Simulation summary

Al₃Ta (tantalum trialuminide) (I4/mmm, #139), Al vacancy, Al 2b site, D0_22 structure by RPBE + defect scattering theory (remark: not checked against measurements; only the initial slope, as a whole at.% may add far less; spin-orbit coupling would change it) -> isotropic average of the dilute-limit defect resistivity per at.% 64.7 μΩ cm per at.%
TaSi₂ (tantalum disilicide) (P6₂22, #180), B at the Si position by PBEsol + defect scattering theory (remark: not checked against measurements) -> isotropic average of the dilute-limit defect resistivity per at.% 4.91 μΩ cm per at.%